Calculated properties

According to HSE06-D3(BJ)//r²SCAN+rVV10, the reaction [C4H9O3P]* + HfCl4 → Cl* + [C4H9O3P]HfCl3* at a full inhibitor layer of butylphosphonic acid (bound by BuPO3H2 → PC4H10O3* + H*; 2.8 per nm²), less one molecule per cell, on wurtzite-structure (B4) CoO(0001) with 5.7 bridging OH per nm², standing in for the native oxide of cobalt (1.40 nm² surface unit cell) (remark: not checked against measurements) has a final-state energy with products adsorbed, relative to reactants at infinite separation of -2.41 eV.